According to r²SCAN+rVV10, InSb2Se3S3 (P2/m) has a formation energy from the elements of -0.3 eV atom⁻¹.
According to HSEsol, Cd11Zn4AlPTe15 (Cm) has a formation energy from the elements of -0.5 eV atom⁻¹.
According to r2SCAN, orthorhombic LaY<sub>3</sub>N<sub>4</sub> (Pmn2<sub>1</sub>) has a formation energy from the elements of -1.7 eV atom⁻¹.
At the r2SCAN level, L12 Ni<sub>3</sub>Cu shows a formation energy from the elements of 0.1 eV atom⁻¹.
At the r²SCAN+rVV10 level, Cs2Cd6S7 (P-421m) shows a formation energy from the elements of -0.9 eV atom⁻¹.
According to r2SCAN, KCuU2V2O12 (Pc) has a formation energy from the elements of -2.7 eV atom⁻¹.
According to r2SCAN, orthorhombic MoIrSi (Pnma) has a formation energy from the elements of -0.6 eV atom⁻¹.
According to r2SCAN, tetragonal Ra<sub>4</sub>CuAsS<sub>3</sub> (P4/nmm) has a formation energy from the elements of -1.7 eV atom⁻¹.
According to r2SCAN, hexagonal Th<sub>3</sub>IrIn<sub>5</sub> (P-62m) has a formation energy from the elements of -0.6 eV atom⁻¹.
At the r2SCAN level, orthorhombic HfSb (Cmcm) shows a formation energy from the elements of -0.6 eV atom⁻¹.
At the r2SCAN level, tetragonal TiPt<sub>6</sub>Sn (P4/mmm) shows a formation energy from the elements of -0.7 eV atom⁻¹.
At the r2SCAN level, tetragonal Ba<sub>4</sub>CaO<sub>4</sub> (I4/m) shows a formation energy from the elements of -2.4 eV atom⁻¹.
According to r2SCAN, cubic Zr<sub>24</sub>Sn<sub>7</sub>TeO<sub>64</sub> (P-43m) has a formation energy from the elements of -3.2 eV atom⁻¹.
According to r2SCAN, triclinic MgRu<sub>30</sub>Zn<sub>4</sub>Si (P-1) has a formation energy from the elements of 0.0 eV atom⁻¹.
According to r2SCAN, tetragonal CaInN (P4/nmm) has a formation energy from the elements of -0.7 eV atom⁻¹.
At the r²SCAN+U level, LiMg3Ti7PO16 (P1) shows a formation energy from the elements of -2.9 eV atom⁻¹.
According to PBEsol, Sr4Ag3As4 (P63/mmc) has a formation energy from the elements of -0.8 eV atom⁻¹.
At the r2SCAN level, Ni6AuGe2 (P-3m1) shows a formation energy from the elements of -0.2 eV atom⁻¹.
At the r²SCAN+rVV10 level, trigonal Pb<sub>8</sub>Tb<sub>18</sub>RuI<sub>18</sub> (P-3m1) shows a formation energy from the elements of -1.2 eV atom⁻¹.
At the r2SCAN level, RbGaSe2 (C2/c) shows a formation energy from the elements of -1.2 eV atom⁻¹.
At the r2SCAN level, tetragonal Tb<sub>15</sub>PdP<sub>14</sub> (I4/m) shows a formation energy from the elements of -1.8 eV atom⁻¹.
At the r2SCAN level, trigonal K<sub>2</sub>Zr<sub>6</sub>O<sub>6</sub>N<sub>3</sub> (P-31m) shows a formation energy from the elements of -2.6 eV atom⁻¹.
According to r2SCAN, cubic K<sub>2</sub>BiNbO<sub>6</sub> (Fm-3m) has a formation energy from the elements of -2.0 eV atom⁻¹.
At the r2SCAN level, tetragonal Cu<sub>2</sub>BeGeS<sub>4</sub> (I-42m) shows a formation energy from the elements of -0.6 eV atom⁻¹.